First-principles data

compound, space group, functional, result
Rb₂KCeF₆, "P2₁/c, #14", r²SCAN+U, electron density-of-states effective mass 39 mₑ; NC (300 K) 6.1e+21 cm^-3; energy separation to the next conduction band of the same spin 0.00 eV; absolute energy difference between the majority- and minority-spin conduction band edges 0.03 eV; hole density-of-states effective mass 30 mₑ; valence band effective density of states Nv at room temperature 4.1e+21 cm^-3
LaAu₄Al₄, "P4₂/nmc, #137", r2SCAN, La 5d projected DOS at the Fermi level (states/eV per La atom) 0.86; La 4f projected DOS at the Fermi level (states/eV per La atom) 0.11; Au 5d projected DOS at the Fermi level (states/eV per Au atom) 0.083; Al 3p projected DOS at the Fermi level (states/eV per Al atom) 0.36